formula & space group & system & method & remark & result & expt. \\
\hline
Sb$_4$Te$_3$Se$_3$ & No. 8 & (010) face, 4.1 Å film & PBE & - & electron affinity (EA) 3.3 eV & - \\
Ni4AgCuSn2 & P4/mmm & Sb substituting for Sn (14-fold site), 12.5% Sb & LDA & - & electronic DOS in a window of about ±0.4 eV centered on the Fermi energy 0.542 states/eV per atom & - \\
Co$_3$CrSi$_4$ & No. 146 & - & PBEsol & - & electronic DOS in a window of about ±0.4 eV centered on the Fermi energy 0.810 states/eV per atom; electron spin polarization in an energy window around E$_F$ -2.91 %; largest atomic spin magnetic moment 0.093 μ_B & - \\
ZnCu$_3$ & No. 187 & - & optB88-vdW & - & electronic DOS in a window of about ±0.4 eV centered on the Fermi energy 0.303 states/eV per atom & - \\
perovskite potassium trifluoronickelate & - & Co on the Ni site, 1 in 6 & PBE & - & M$_{tot}$ per cell 1 μ_B; largest atomic spin magnetic moment 2.433 μ_B & - \\
ZnMg$_4$O$_5$ & No. 12 & - & MACE-MPA-0 (machine-learned potential) & - & atomic volume 10 A^3/atom & - \\
ullmannite-type PdSbS & - & (001) face, 12.5 Å film & PBE & - & E$_{surf}$ 0.4 J/m^2 & - \\
V$_3$Nb$_2$TaN$_6$ & No. 174 & - & PBE & doubtful: it includes the strain energy of another functional's geometry & energy of mixing ΔE$_{mix}$ (reference states: TaVN$_2$ and NbVN$_2$, both in space group P-6) 4.561 meV atom⁻¹ & - \\
thallium monofluoride-I & No. 129 & nanosheet, 4 layers & rev-vdW-DF2 & - & electron effective mass 0.33 mₑ & - \\
HfSiN$_2$O & No. 4 & - & r²SCAN & - & cell parameter a 5.849 Å; cell length b 5.064 Å; c-axis lattice parameter 5.934 Å & - \\
Ta2HfNbCo6Ga2 & P3m1 & - & MACE-MPA-0 (machine-learned potential) & - & Hill-averaged shear modulus G$_H$ 62.30 GPa; polycrystalline Young's modulus (Hill) 167.3 GPa; max. Γ phonon freq. (computed cell) 298.7 cm^-1; energy of mixing ΔE$_{mix}$ (reference states: TaNbCo$_3$Ga and TaHfCo$_3$Ga, both in space group P-6m2) -0.158 meV atom⁻¹ & - \\
BiSnSbTe$_4$ & No. 160 & nanosheet, 1 layer & r2SCAN+rVV10 & doubtful: it includes the strain energy of another functional's geometry & ΔE$_f$ -0.2 eV/atom & - \\
elemental silicon (Si) & - & (001) face, 10.9 Å film, hydrogen-capped & HSE06@PBE & - & calculated direct band gap 1.821 eV & bulk Si (Fd-3m): smallest direct gap 3.4 eV (298 K, at Γ) \\
Si2CGe & R3m & (11-20) surface, 8.3 Å film & PBE & - & electronic DOS in a window of about ±0.2 eV centered on the Fermi energy 0.288 states/eV per atom & - \\
germanium(IV) selenide (GeSe$_2$) & No. 43 & - & LDA & - & cell parameter a 12.25 Å; cell length b 23.23 Å; c-axis lattice parameter 6.880 Å; theoretical density 4.694 g/cm³; average nearest-neighbor distance 2.357 Å; min. internuclear distance 2.351 Å & GeSe2 (layered, α-GeS2 type, P21/c): density 4.39 g/cm³ \\
diantimony triselenide (Sb$_2$Se$_3$) & No. 62 & nanosheet, 1 layer & LDA & - & electron affinity (EA) 4.6 eV & Sb2Se3 (Pnma): electron affinity 4.15 eV \\
Al$_2$Mo & No. 65 & (010) face, 18.2 Å film & PW91 & - & workfunction 4.4 eV & - \\
CrOBr & - & sheet & PBE+rVV10L+U & - & E$_{vac}$ − E$_{VBM}$ 6.4 eV & - \\
CuAgCo$_2$ & No. 99 & - & MACE-MPA-0 (machine-learned potential) & - & Hill-averaged shear modulus G$_H$ 45.91 GPa; polycrystalline Young's modulus (Hill) 122.5 GPa; stiffness matrix element C11 205.4 GPa; stiffness matrix element C12 63.94 GPa; stiffness matrix element C13 111.0 GPa; stiffness matrix element C33 130.7 GPa & - \\
ZnIn2Te4 & I-4 & under -1.6% of biaxial strain in the (001) plane & PBE & - & cell parameter a 6.149 Å; c-axis lattice parameter 12.81 Å & unstrained ZnIn2Te4 (defect chalcopyrite, I-4): a = 6.122, c = 12.24 Å (298 K) \\
Ru2Ir & P-3m1 & - & PBEsol & - & cell parameter a 2.675 Å; c-axis lattice parameter 6.572 Å; theoretical density 16.08 g/cm³; average nearest-neighbor distance 2.641 Å; min. internuclear distance 2.624 Å & - \\
AlGa3As4 & Pm-3m & Hg substituting for Al, 1 in 4 & PBEsol & - & cell parameter a 5.315 Å; average nearest-neighbor distance at the 6-coordinate dopant site 2.770 Å; relative change in mean atomic volume 1.420 % & - \\
Al$_2$SeS & No. 186 & - & optB88-vdW & - & atomic volume 24 A^3/atom & - \\
m-hafnium(IV) oxide & - & (010) face, 7.8 Å film & PBE & - & electron affinity (EA) 2.0 eV & HfO2 (phase not stated): electron affinity 2.5 eV \\
Bi4AsTe4Cl & C2/m & - & PBE+D3(BJ) & - & cell parameter a 19.70 Å; cell length b 4.292 Å; c-axis lattice parameter 7.456 Å; theoretical density 7.729 g/cm³; average nearest-neighbor distance 3.034 Å; angle between the a and c axes of the conventional cell 96.84 ° & - \\
BiSb$_3$Se$_2$Te$_4$ & No. 8 & nanosheet, 1 layer & HSE06 & - & electron affinity (EA) 4.2 eV & - \\
FeTi & No. 221 & (110) face, 8.2 Å film & LDA & - & workfunction 4.6 eV & - \\
Ga$_2$La & No. 74 & (001) face, 4.2 Å film & optB86b-vdW & - & electronic DOS in a window of about ±0.2 eV centered on the Fermi energy 1.135 states/eV per atom & - \\
CdMgSSe & No. 156 & (11-20) face, 8.4 Å film & PBE & - & E$_{vac}$ − E$_{VBM}$ 6.1 eV & - \\
Ru$_3$Mo & No. 194 & (0001) face, 4.3 Å film & PBE & doubtful: it includes the strain energy of another functional's geometry & E$_{surf}$ 2.4 J/m^2 & - \\
elpasolite Cs2KScCl6 & Fm-3m & (110) surface, 7.8 Å film & LDA & - & E$_{vac}$ − E$_{VBM}$ 6.6 eV & - \\
BaSrZr2O6 & Fm-3m & - & AM05 & doubtful & hole effective mass (harmonic mean over directions) 1.276 mₑ & - \\